Computed values

Calculations on an unsupported nanowire of diameter 0.48 nm with its axis along [10-10], made of Re [P6₃/mmc] (6 atoms per unit cell) with RPBE on rescaled r2SCAN geometries (remark: functionals differ widely on its moments) yield a N(E_F) of 1.23 states/(eV atom).
With LDA on PBEsol geometries, we obtain for randomly distributed substitutional Sb on Al sites in ScAl₃ [Pm-3m] (2.9 defects per 100 lattice sites, i.e. 4% of the Al sublattice) a N(E_F) of 0.38 states/(eV atom).
Calculations on amorphous Ni30Al45C25 (melt-quenched) with DFT (PBEsol) (remark: some light atoms bonded to each other; not fully relaxed; a learned potential made the glass) yield an electronic density of states at the Fermi energy of 0.28 states/(eV atom).